Calculated properties

[CHGNet 0.3.0 (machine-learned potential)] tetragonal Ca2 Ge1 O6 V1 [P4/mmm]: volume = 11.2 Å³/atom
[DFT-r2SCAN] Mo2S3Se, sheet: lattice constant a = 3.216 Å, lattice constant b = 5.567 Å, mean distance to the nearest neighbour = 2.424 Å, height between the outermost atoms = 3.259 Å, shortest distance from Se to its first shell of neighbours = 2.527 Å, longest distance from Se to its first shell of neighbours = 2.532 Å
[DFT-PBE] rhombohedral thallium bismuth disulfide [R-3m]: calculated band gap = 0.21 eV [experiment: band gap = 0.4 eV]
[PET-OMat-S (machine-learned potential)] cubic Al4 Co3 Rh1 [Im-3m]: volume = 12.2 Å³/atom